{"compound": "initially bare Si(111), with adatoms and rest atoms (2×2), after adsorbing 5.2 I per nm²", "system": "1.53 nm² cell", "method": "r2SCAN+rVV10", "remark": "a rebuilt layer, which a real surface needn't reach; this method missed its lab check on level shifts", "Ev of the slab's upper half relative to E_vac [eV]": -5.40, "E_LUMO − E_vac for the upper half of the slab [eV]": -4.21}
{"compound": "fluorinated monoclinic ZrO2(001), with 7.5 bridging F per nm², after replacing 5.6 O per nm² by 2 F each", "system": "1.07 nm² cell", "method": "r2SCAN+rVV10", "Ev of the slab's upper half relative to E_vac [eV]": -9.50, "E_LUMO − E_vac for the upper half of the slab [eV]": -4.97}
{"compound": "TiO2-terminated tetragonal SrTiO3 (001), originally clean, after adsorbing 7.4 HCl per square nanometre", "system": "1.21 nm² cell", "method": "HSE06//r2SCAN+rVV10", "remark": "a rebuilt layer, which a real surface needn't reach", "Ev of the slab's upper half relative to E_vac [eV]": -7.87, "E_LUMO − E_vac for the upper half of the slab [eV]": -4.43}